Calculated properties

compound & case & functional & saddle-point distance R(H···O) of the bond formed in the reaction [angstrom] & TS bond length of the scissile O-H bond [angstrom] & TS bond length of the scissile Ti-O bond [angstrom] & lower bound on the imaginary frequency of the transition state [cm^-1] \\
\hline
hydroxylated α-Al2O3(0001), with 15.3 bridging OH per nm² & reaction O-H* + O-Ti(OH)3* → (O)2Ti(OH)2* + H2O (condensation; following O-H* + TiCl4 → O-TiCl3* + HCl and then O-TiCl3* + H2O → O-TiCl2(OH)* + HCl and then O-TiCl2(OH)* + H2O → O-TiCl(OH)2* + HCl and then O-TiCl(OH)2* + H2O → O-Ti(OH)3* + HCl; the grafted Ti is bonded to one O and two OH of the surface), 1.37 nm² cell & r²SCAN+rVV10 & 1.20 & 1.22 & 2.08 & 762 \\